SevenNet-l3i5 (machine-learned potential) run on Al₃CoRu₂ [Cmmm, no. 65] finished: formation energy per atom = -0.7 eV per atom